Experimentally, Ni (Fm-3m) has a mean surface energy of 2.28 J/m² (crystal-vapor).
Task: estimate the CHGNet 0.3.0 (machine-learned potential) result for Ni(111) surface (6.0 Å thick layer).
Answer: E_surf 1.77 J m-2